{"formula": "alpha-quartz GeO₂", "sg": "P3₁21, No. 152", "case": "complex formed by hafnium substituting for germanium and hafnium substituting for germanium (Hf(Ge)–Hf(Ge)), charge +1, spin 1/2, about C1 symmetry, nucleus: O with 2 Hf at 2.09 to 2.13 Å, with the most spin", "xc": "r2SCAN on HSE06 geometries", "remark": "a lower, rearranged state exists; in a test radical the isotropic part was over 25% off the all-electron value", "¹⁷O isotropic hyperfine coupling constant [MHz]": -90.5, "anisotropic part b of the ¹⁷O hyperfine interaction (A∥ = a_iso + 2b) [MHz]": -117}